First-principles data

We ran PBE on the (100) facet of TiSi (titanium monosilicide) in No. 65 (7.3 Å slab) and found that its E_vac − EF is 3.9 eV.

When the (010) HgPb2Sn surface in No. 8 (3.4 Å slab) is calculated with PBE, the E_vac − EF is 4.0 eV.

We ran r2SCAN on a (001) film of MgHg2 (about 14 Å thick (on the ordered crystal's own axes)) and found that its E_vac − EF is 4.0 eV.

We ran PBE+D3 on the (0001) beta-tin nitride surface (5.2 Å slab) and found that its E_vac − EF is 5.7 eV.

When the (101) CoNiSi4 surface in No. 123 (9.2 Å slab) is calculated with PBE, the E_vac − EF is 4.9 eV.

We ran PBE on a sheet of ZrCl and found that its E_vac − EF is 3.8 eV.

We ran PBEsol on the (010) surface of PdAuSn8 in C222 (5.8 Å film) and found that its E_vac − EF is 4.2 eV.

When a two-dimensional (2D) nanosheet of GeSb2Se2Te2 in No. 160 (2-layer stack) is calculated with r2SCAN+rVV10 (remark: doubtful), the E_vac − EF is 6.1 eV.

When a two-dimensional (2D) nanosheet of TaVS5 in No. 25 (2-layer stack) is calculated with optB88-vdW (remark: doubtful), the E_vac − EF is 5.8 eV.

When the (001) surface of HfVO4 in P21 (14.9 Å film) is calculated with PBEsol, the E_vac − EF is 2.7 eV.

When the (110) fluorite-type cobalt disilicide surface in No. 225 (5.6 Å slab) is calculated with PBEsol, the E_vac − EF is 4.9 eV. In experiments on CoSi2 (Fm-3m), the work function is 4.4 eV.

We ran PBE on the (11-20) RuRh surface in No. 166 (8.0 Å slab) and found that its E_vac − EF is 4.4 eV.